Calculated properties

optB88-vdW//rev-vdW-DF2 run on H atom transfer from adsorbed CH3C(CH2)NCHC to the Si-terminated CoSi2(111) surface, leaving CH3C(CH)NCHC* (remark: not checked against measurements) finished: energy change of the surface reaction, each species adsorbed on its own = -0.42 eV
rev-vdW-DF2 on r2SCAN+rVV10 geometries run on hydrogenated amorphous silicon carbide (SiC:H) with 42% H (modelled as Si40C44H60), reaction Si-H + HF → Si-F + H2 of one molecule with one Si-H bond, at one 1.51 Å bond picked as typical, with the attacked Si bonded to 1 H and 3 C, and the leaving H to 1 Si (remark: the same calculation in r2SCAN+rVV10 missed its lab check on reaction energies; the glass is a bond-switching model) finished: overall reaction energy from the separated molecule and glass to the reacted glass and gaseous by-product (negative if exothermic) = -1.29 eV
rev-vdW-DF2//r2SCAN+rVV10 run on amorphous SiO2 with 4.1 OH per nm², carrying the product of O-H* + Ru(EtCp)(dmpd) → O-Ru(EtCp)* + Hdmpd, reaction Ru(EtCp)* + H2 → RuH(EtCp)* + H* (with that H on an atom that held the fragment), 1.45 nm² cell (remark: not checked against measurements; one patch of a glass that a learned potential made; the precursor's own reaction is doubtful; the product is barely a minimum; the reference surface isn't in its lowest form; the reference surface relaxed to a lower form; the slab has a lower form) finished: reaction energy to the adsorbed products, relative to the separated reactants = 0.50 eV
r2SCAN+rVV10 run on OH- and NH-terminated β-Si3N4(0001) (6.0 OH/nm², 6.0 NH/nm²), reaction O-H* + HfCp2Cl2 → O-Hf(C5H5)2Cl* + HCl (HfCp2Cl2 = dichlorobis(cyclopentadienyl)hafnium), 1.50 nm² cell (remark: not checked against measurements; the slab has a lower form) finished: reaction energy to the adsorbed products, relative to the separated reactants = -0.25 eV, overall reaction energy, separated reactants to separated products = 0.11 eV, annealed-surface reaction energy, separated reactants to separated products = -0.30 eV, E_des of the gaseous product = 0.36 eV
r2SCAN+rVV10//rev-vdW-DF2 run on TiF* + H* → Ti* + HF* on the aluminum-terminated (110) surface of Al3Ti (remark: this method puts whole depositions too far uphill) finished: energy change of the surface reaction, each species adsorbed on its own = 2.41 eV
rev-vdW-DF2//r2SCAN+rVV10 run on native oxide of tungsten, modeled as amorphous WO3 with 4.1 OH per nm², reaction O-H* + Ru(tmm)(CO)3 → O-Ru(CO)3(tmm·H)* (Ru(tmm)(CO)3 = tricarbonyl(trimethylenemethane)ruthenium) at a full inhibitor layer of acetic acid (bound by AcOH + OH* → C2H3O2* + H2O; 3.4 per nm²), 1.46 nm² cell (remark: not checked against measurements; one patch of a glass that a learned potential made) finished: reaction energy to the adsorbed products, relative to the separated reactants = 0.59 eV
rev-vdW-DF2 run on reaction SiCl2N(C(CH3)(NCH3))(CH3)* → Me-amd* + SiCl2* on Sc/Si-terminated ScSi(010) (axes c < a < b), Me-amd: N,N'-dimethylacetamidinate (remark: not checked against measurements; the program warned about an electronic state) finished: energy change of the surface reaction, each species adsorbed on its own = -1.01 eV
rev-vdW-DF2//r2SCAN+rVV10 run on bare W(110), reaction [S]* + HfCp(OMe)3 → OMe* + [S]Hf(C5H5)(OMe)2 (HfCp(OMe)3 = (cyclopentadienyl)trimethoxohafnium) at a full inhibitor layer of butanethiol (bound by BuSH → C4H9* + S* + ½ H2; 2.7 per nm²), 1.48 nm² cell (remark: not checked against measurements) finished: overall reaction energy, separated reactants to separated products = 4.15 eV
rev-vdW-DF2//r2SCAN+rVV10 run on H-terminated Si(110) except at the reaction site, reaction SiH2(g) → SiH2* (addition to dangling bonds; the Si atom bridges the two sites) at two bonded surface atoms (bare Si and bare Si), 1.25 nm² cell (remark: not checked against measurements; a structure isn't fully relaxed) finished: energy change on going from the separated reactants to the product = -3.10 eV
optB88-vdW//rev-vdW-DF2 run on the reaction Al(N(CH3)2)I* → AlI* + N(CH3)2* on Al-terminated Al3Ta(110) (remark: this method puts whole depositions too far uphill; the surface itself rearranges) finished: energy change of the surface reaction, each species adsorbed on its own = 0.60 eV
rev-vdW-DF2 run on elementary step Al(N(CH3)2)2Br* → Al(N(CH3)2)2* + Br* over the Al-terminated (110) surface of γ-TiAl (remark: this method puts whole depositions too far uphill) finished: energy change of the surface reaction, each species adsorbed on its own = 0.24 eV
RPBE//rev-vdW-DF2 run on dissociation step *CH3NH2 → *CH3 + *NH2 on the (111) facet of Ir (remark: not checked against measurements) finished: energy change of the surface reaction, each species adsorbed on its own = 0.35 eV
rev-vdW-DF2 run on splitting of an adsorbed O2 molecule into 2 O adatoms on Ni(111) (remark: not checked against measurements) finished: energy change of the surface reaction, each species adsorbed on its own = -3.28 eV
optB88-vdW//rev-vdW-DF2 run on decomposition of surface-bound AlHF to surface-bound AlH and fluorine adatom on Mo(110) (remark: this method puts whole depositions too far uphill) finished: energy change of the surface reaction, each species adsorbed on its own = 0.71 eV
r2SCAN+rVV10//rev-vdW-DF2 run on dissociation of adsorbed CH3CCH into adsorbed CH3C and CH on the Si-terminated C54 TiSi2(111) surface (remark: not checked against measurements) finished: energy change of the surface reaction, each species adsorbed on its own = 0.51 eV
RPBE//rev-vdW-DF2 run on dissociation of adsorbed SiBr2Cl2 into SiBrCl2* and Br* on Si-terminated t-MoSi2(112) (tetragonal) (remark: not checked against measurements) finished: energy change of the surface reaction, each species adsorbed on its own = -1.46 eV
optB88-vdW//r2SCAN+rVV10 run on amorphous HfO2 with 6.7 OH per 100 Å² of surface, reaction O-[C4H12NSi]* + HfCp2Me2 → O-Hf(C5H5)2Me* + [C4H12NSi]Me (HfCp2Me2 = bis(cyclopentadienyl)dimethylhafnium) at a full inhibitor layer of bis(dimethylamino)dimethylsilane (bound by SiMe2(NMe2)2 + H* → SiC4H12N* + C2H7N; 1.7 per nm²), 1.19 nm² cell (remark: not checked against measurements; one patch of a glass that a learned potential made) finished: reaction energy to the adsorbed products, relative to the separated reactants = -1.07 eV, overall reaction energy, separated reactants to separated products = 0.24 eV
HSE06-D3(BJ)//r2SCAN+rVV10 run on Si0.5Ge0.5(100) (2×1) reconstruction with one H on each atom of the dimers, etch step F2(g) → F (on a further Si and a further Ge) + F (on its neighbour Si), with the surface's Si-Ge parted (the first reaction of F2 near the Ge-Si dimer bond of (*Ge)2(*SiH)GeH), 1.22 nm² cell (remark: not checked against measurements; one random arrangement of the alloy) finished: energy change from the separated reactants to the product = -5.69 eV
r2SCAN+rVV10//rev-vdW-DF2 run on the reaction CH2C* → CHC* + H* on Si-terminated NiSi2(111) (remark: not checked against measurements) finished: energy change of the surface reaction, each species adsorbed on its own = 0.55 eV
rev-vdW-DF2 run on decomposition of surface-bound CH3N(C)CH2CNCH2 to surface-bound CH3N(C)CH2CNCH and hydrogen adatom on Co(0001) (remark: not checked against measurements) finished: energy change of the surface reaction, each species adsorbed on its own = -0.01 eV
rev-vdW-DF2 run on dissociation step *CHC(O)NC → *CNCO + *CH on the (10-15) facet of Ru (remark: not checked against measurements) finished: energy change of the surface reaction, each species adsorbed on its own = -0.43 eV
r2SCAN+rVV10//rev-vdW-DF2 run on *SiN(C(CH3)(NCH3))(CH3) dissociation to *Me-amd + *Si on Rh(111), Me-amd: N,N'-dimethylacetamidinate (remark: not checked against measurements; the slab's lower magnetic state isn't used) finished: energy change of the surface reaction, each species adsorbed on its own = -0.04 eV
r2SCAN on r2SCAN+rVV10 geometries run on SiOₓ glass (x = 1.75, simulated as Si40O70), reaction Si-O + NH3 → Si-NH2 + H-O of one molecule with one Si-O bond, at one 1.63 Å bond picked for a low product, with the attacked Si bonded to 4 O, and the leaving O to 2 Si at an angle of 139° to the bond (remark: the same calculation in r2SCAN+rVV10 missed its lab check on reaction energies; the glass is a bond-switching model) finished: reaction energy ΔE referenced to the isolated molecule and the bare glass, negative if favorable = 0.00 eV
rev-vdW-DF2//r2SCAN+rVV10 run on amorphous Al2O3 with 7.2 OH per 100 Å² of surface, reaction O-H* + RuCpEt(CO)2 → O-RuEt(CO)2* + CpH (RuCpEt(CO)2 = dicarbonyl(cyclopentadienyl)(ethyl)ruthenium), 1.11 nm² cell (remark: not checked against measurements; one patch of a glass that a learned potential made; the slab has a lower form) finished: reaction energy to the adsorbed products, relative to the separated reactants = -0.13 eV, overall reaction energy, separated reactants to separated products = -0.13 eV, E_des of the gaseous product = 0.00 eV